First-principles data

atomic F on the Ru(10-11) surface, 1.5 F atoms/nm², most stable site by r2SCAN+rVV10 on rescaled rev-vdW-DF2 geometries (remark: the same calculation in rev-vdW-DF2 missed its lab check on pure metals) => E$_{ads}$ of F vs. HF(g) − ½ H$_2$(g), negative if exothermic -0.77 eV
one CO molecule on free-standing monolayer h-BN with a 13-atom hole (the three rings about one B) whose 9 rim atoms each carry one H by RPBE-D3(0) on r2SCAN+rVV10 geometries (remark: r2SCAN+rVV10 missed its lab check on the few such cases measured) => energy of physisorption (negative if energetically favourable) -0.201 eV
Cl adatom on Mo(100), lowest-energy site at a coverage of 1.3 Cl/nm² by rev-vdW-DF2 (remark: this method missed its lab check on pure metals) => E$_{ads}$ of Cl vs. HCl(g) − ½ H$_2$(g), negative if exothermic -2.29 eV